Calculations on threefold vacancy beside Sn and Nb in polar HfO2 at Δμ(O) = −2 eV with VASP (PBEsol, Makov-Payne) yield a thermal trap depth (1st electron) of 2.82 eV, an optical trap depth of the first electron of 3.96 eV and a binding energy of -0.137 eV.
Calculations on threefold-coordinated oxygen vacancy adjacent to Y in ZrO2 at Δμ(O) = −4.5 eV with VASP (HSE06 single points, Freysoldt) yield a thermal trap depth (1st electron) of 1.53 eV, an optical trap depth of the first electron of 2.55 eV, a correlation energy U of the defect center of 0.751 eV and a binding energy of 0.644 eV.
Calculations on vacant four-coordinate lattice site next to Ti in Y2O3 at a chemical potential offset Δμ(O) = −4 eV with our DFT code (r2SCAN, Freysoldt) yield a thermal trap depth (1st electron) of 2.24 eV, an E_relax for the first trapped electron of 1.04 eV, a correlation energy U of the defect center of 0.590 eV and a binding energy of 0.302 eV.